Calculated properties

KMgP (P4/nmm), temperature: 300, carriers: electrons, doping: 19 by DFT (r2SCAN) -> electron drift mobility along the second-best axis at T = 300 K from AMSET 127 cm²/(V s), ratio of POP to total scattering rate for electrons in the pristine crystal at T = 300 K 99 %, polar optical phonon scattering rate of electrons in the pure crystal at 300 K 58.2 per ps, μn from AMSET at 300 K and 10¹⁹ electrons/cm³ 165 cm²/(V s), n-type electrical conductivity from AMSET at a carrier density of 10¹⁹ cm⁻³ and T = 300 K 264 S/cm, AMSET power factor at 300 K and optimal electron doping along the most favourable axis 5.5 μW/(cm K²)
Ti3AsN (Cmcm) by Meep, on r2SCAN -> wire-grid polarizer extinction ratio at 365 nm 22.1 dB, TM transmittance of the wire-grid polarizer at 365 nm 65 %
MgHgSe2 (I-42d), temperature: 300 by r2SCAN+rVV10 -> LTC in the direction of easiest heat flow at 300 K from the phonon Boltzmann equation at the r2SCAN level 0.74 W/(m·K), directionally averaged lattice thermal conductivity κl at 300 K for a monoisotopic composition (Peierls–Boltzmann equation, r2SCAN) 0.66 W/(m·K), 4ph scattering rate Γ_4ph normalised by the total rate for heat-carrying modes at 300 K (BTE with r2SCAN force constants) 36.7 %, r2SCAN BTE mean free path Λ50 at 50% thermal conductivity accumulation at 300 K 8.6 nm, lattice contribution to the thermal conductivity along a at 300 K (Boltzmann transport, r2SCAN functional) 0.61 W/(m·K), component of the lattice thermal conductivity tensor along b at 300 K (DFT-r2SCAN, BTE) 0.61 W/(m·K)
Co9Si4B2 (110) (I-42m) by DFT (r2SCAN) -> work function 5.0 eV
Sc4CoNi2 (R-3m) by r2SCAN, from the optical spectrum -> free-carrier plasma energy 3.42 eV
Hf3GeN (Cmcm) by r2SCAN with the coupling to phonons -> γ (r2SCAN) 6.97 mJ/(mol K²)
Ba4LaO5 (101) (I4) by r2SCAN+rVV10 -> surface energy per unit area 0.7 J/m^2
Y2NiIn2Sn4 (Cmmm) by DFT (r2SCAN) -> intrinsic coherence length ξ0 from r²SCAN 3030 nm, r2SCAN London penetration depth λL in the clean limit 52 nm, λ⟨ω²⟩ (r2SCAN) 73 meV², logarithmic average phonon frequency ω_log in r2SCAN 11.7 meV
Mn13Ge2 (C2/m) by DFT (r2SCAN) -> heat of formation 0.0 eV atom⁻¹
ZnInAsSe (Pmn21) by hybrid DFT (HSE06) -> computed direct gap Eg^dir 1.03 eV
LaAuSn (P63mc) by DFT (r2SCAN) -> heat of formation -1.0 eV atom⁻¹
La2ZnO4 (Cmce) by DD-r2SCANH with spin-orbit coupling -> offset of the lowest direct gap above the band gap computed with DD-r²SCANH 0.00 eV